Computed values

Within vdW-DF2, SiMe4 adsorbed on Ru(0001), with a quarter layer of O in hcp hollows (2×2) (coverage 0.99 per nm², intact) (remark: not checked against measurements) is found to have an adsorption energy (negative if bound) of -0.50 eV.
Within ωB97M-V//r2SCAN+rVV10, PCl3 on an amorphous HfO2 film surface with [OH] = 6.7 nm⁻² (coverage 0.84 per nm², intact) (remark: not checked against measurements; one small patch, and a learned potential made the glass) is found to have an adsorption energy (negative if bound) of -0.87 eV.